Simulation summary

Co2 Ga2 Ge1 (space group P3̄m1, No. 164), -2% (0001) biaxial strain; N12; volume per atom: 12.9 Å^3/atom
WFe2Pt (space group I-4m2); LDA; volume per atom: 12.5 Å^3/atom
L12 NbRu3 (space group Pm-3m), +2.4% uniaxial strain along [110]; r²SCAN; volume per atom: 14.7 Å^3/atom
Bi3 S4 (space group R3̄m, No. 166), -1.6% (0001) biaxial strain; r2SCAN+D3(BJ); volume per atom: 25.9 Å^3/atom